First-principles data

a Pbcn ZrO2 (001) slab in vacuum (4 cation layers) (indexed on a 5.0 × 5.6 × 5.2 Å cell, bare) was studied in one-shot HSE06 on r²SCAN+rVV10 orbitals and geometries (remark: not checked against measurements), where its energy of the parent bulk crystal relative to the bulk monoclinic (P21/c) phase equals 108.6 meV per cation.